We ran HSE06 hybrid DFT on neutral V(N) (next to 1 Mo and 5 Ta) in Ta2MoAlN2 (P21/m) (24-atom cell) and found that its density of electronic states g(E) within roughly 0.4 eV on either side of the Fermi level is 0.255 states/eV per atom.

We ran HSE06 hybrid DFT on Mo(Nb) in A15 Nb3Rh (1 in 24) and found that its substitutional energy is 0.61 eV.

We ran optB88-vdW on a thin (010)-oriented layer of Sc3Sb2Te (about 12 Å thick ({110} on the underlying cubic axes)) and found that its work function Φ is 4.31 eV.

We ran DFT (PBEsol) on a neutral N-on-C antisite in Hf2CN (R3m) (28-atom cell) and found that its density of electronic states g(E) within roughly 0.4 eV on either side of the Fermi level is 0.319 states/eV per atom.

We ran HISS on the MgCd2STe2(010) surface (Imm2) (13.2 Å film) and found that its ionization potential is 6.29 eV.

When the (10-10) surface of Ba2Pt3Zn6 (P-62m) (6.8 Å film) is calculated with HISS (remark: doubtful: it includes the strain energy of another functional's geometry), the surface energy σ is 0.64 J/m2.

When Sc(Ti) in TiCu2Al4 (R3m) (1 in 4) is calculated with HISS, the density of electronic states g(E) within roughly 0.4 eV on either side of the Fermi level is 0.349 states/eV per atom.

We ran r2SCAN meta-GGA on neutral Ni(Si) in CeNi9Si2 (I41/amd) (24-atom cell) and found that its density of electronic states g(E) within roughly 0.4 eV on either side of the Fermi level is 1.315 states/eV per atom.

When the BaCu2In(10-10) surface (P63/mmc) (3.9 Å film) is calculated with TASK (remark: doubtful), the density of electronic states g(E) within roughly 0.2 eV on either side of the Fermi level is 0.556 states/eV per atom.

We ran DFT (PBEsol) on the Hg2SeTe(100) surface (P-4m2) (11.2 Å film) and found that its ionization potential is 4.94 eV.

We ran DFT (PBEsol) on BaIrGe (P4/nmm) and found that its density of electronic states g(E) within roughly 0.2 eV on either side of the Fermi level is 0.753 states/eV per atom, its Voigt–Reuss–Hill shear modulus is 20.20 GPa, its Young's modulus (Voigt–Reuss–Hill average) is 48.06 GPa, its elastic stiffness constant C11 is 114.0 GPa, its elastic stiffness constant C12 is 34.13 GPa and its elastic stiffness constant C13 is 11.98 GPa.

When MnCo2InN (P2/m) is calculated with DFT (PBEsol) (remark: not the ground state), the density of electronic states g(E) within roughly 0.4 eV on either side of the Fermi level is 1.001 states/eV per atom, the electron spin polarization in an energy window around E_F is -23.14 % and the maximum local spin moment is 2.001 μB.